First-principles data

Task: estimate the B3LYP-D4/C-PCM result for the second transition state of HF2⁻-induced Si-Ge bond cleavage, with NH4⁺ present, in the SiGe cluster model Si(OH)3-GeH3 in aqueous solution (3 further explicit waters, etchant at 1 mol/L, its parts already together, associative path; at this point: Si-Ge breaks).
Answer: length of the Si–Ge bond to the leaving group 3.167 Å and magnitude of the imaginary wavenumber 72 cm⁻¹

Q: What does B3LYP-D4/C-PCM give for the first transition state for Si–Ge bond cleavage in SiF3-Ge(SiH3)3 (SiGe cluster model) by HF in water (3 further explicit waters, etchant at 1 mol/L, associative path; at this point: Si-F forms and H transfer)?
A: The length of the Si–Ge bond to the leaving group is 2.369 Å, the magnitude of the imaginary wavenumber is 132 cm⁻¹, the internuclear distance of the nascent Si–F bond is 2.416 Å and the entering group–reaction centre–leaving group angle is 80 °.

Q: What does B3LYP-D4/C-PCM give for the third intermediate in the aqueous cleavage of the Si-Ge bond of SiF3-Ge(SiH3)3 (a cluster model of SiGe) by F⁻ (3 further explicit waters, etchant at 1 mol/L, associative path; at this point: with the bond broken and a new group on the center)?
A: The length of the Si–Ge bond to the leaving group is 5.310 Å, the d(Si–O) of the new bond is 1.709 Å and the angle between the newly formed bond and the leaving-group bond is 37 °.

Q: What does B3LYP-D4/C-PCM give for the third saddle point along the neutral hydrolysis path of the Si-Ge bond of Si(GeH3)(OH)2-GeH3 (cluster model for SiGe) in water (4 further explicit waters, in pure water, associative path; at this point: H transfer)?
A: The length of the Si–Ge bond to the leaving group is 5.248 Å and the magnitude of the imaginary wavenumber is 610 cm⁻¹.